Crystal, System, Functional, Remark, Arrhenius activation energy of molecular desorption (250 °C) [eV], Log10 of the rate constant of molecular desorption in s⁻¹ (150 °C), Log10 of the rate constant of molecular desorption in s⁻¹ (250 °C), Log10 of the rate constant of molecular desorption in s⁻¹ (350 °C)
"methylated amorphous SiO2 (a model of SiOCH), with 2.8 Si-CH3 and 1.4 OH per nm²", "(1-ethyl-1,4-cyclohexadiene)(ethylbenzene)ruthenium adsorbed on a full inhibitor layer of butylphosphonic acid (bound by BuPO3H2 + OH* → PC4H10O3* + H2O; 0.7 per nm²), 1.45 nm² cell", transition-state theory on HSE06-D3(BJ)//r2SCAN+rVV10, not checked against measurements; one patch of a glass that a learned potential made; the slab may have a lower form; with estimated vibrations, 0.92, 8.1, 10.3, 11.7